Formula; Case; Functional; Remark; Conduction band minimum below the vacuum level [eV]
B2PN; isolated sheet, +1.6% uniaxial strain along the shortest lattice vector, other dimensions fixed; GGA-PBEsol; -; 3.29
CdMgCl4; sheet, +1.6% biaxial strain in its plane; RPBE; -; 3.93
ordered WSe1.5S0.5; isolated sheet; DFT-LDA; doubtful; 3.93
LaOBiS2; isolated sheet, in-plane strain: +1.6%, biaxial; RPBE; -; 4.28
zirconium disulfide (ZrS2); isolated sheet; r2SCAN meta-GGA; -; 5.23
ordered In0.5Ga0.5S; isolated sheet; HSE06 hybrid DFT; doubtful; 4.00
antimony trisulfide (Sb2S3); isolated sheet; GGA-PBE; -; 5.20
ordered Cd0.5Zn0.5Cl2; isolated sheet, in-plane strain: +0.5%, biaxial; PW91; -; 3.97
ordered InSe0.5S0.5; isolated sheet; HSE06@PBE; doubtful; 4.17
cobalt chloride (CoCl2); isolated sheet, uniaxially strained by +1.5% along a shortest lattice vector; GGA-PBE; -; 5.89
InGaSe2; sheet; GGA-PBEsol; doubtful; 4.50
germanium selenide (GeSe); isolated sheet, uniaxially strained in-plane by -0.8%, normal to a shortest lattice vector; LAK; doubtful; 3.64
indium monosulfide (InS); isolated sheet, using the InSe cell parameters; r2SCAN+rVV10; -; 3.70
ScCl3; sheet, on the lattice of FeCl3; GGA-PBE; -; 4.35
MnBiSbSe4; isolated sheet; LAK; doubtful; 4.00
Sc2Se2Te; sheet; GGA-PBE; doubtful; 4.96
molybdenum diselenide (MoSe2); isolated sheet; MS2; -; 3.89
bismuth sulfobromide (BiSBr); isolated sheet, in-plane strain: -1.5%, biaxial; GGA-PBEsol; -; 4.87
SnPt3S2Se6; isolated sheet, uniaxially strained by -0.8% along a shortest lattice vector; RPBE; -; 4.32
CaCdCl4; sheet, +1.5% uniaxial strain in its plane, at right angles to a shortest lattice vector; r2SCAN meta-GGA; -; 3.76
GeSb2S2Te2; sheet, +1.6% biaxial strain in its plane; HSE06@PBE; doubtful; 5.40
HfSeTe; isolated sheet, in-plane strain: +2.4%, biaxial; r2SCAN meta-GGA; doubtful; 4.70
WMo2S4TeSe; isolated sheet, in-plane strain: -3%, biaxial; LAK; doubtful; 3.43
WSSe; isolated sheet, +4% uniaxial strain along the shortest lattice vector, other dimensions fixed; vdW-DF-C09; -; 4.03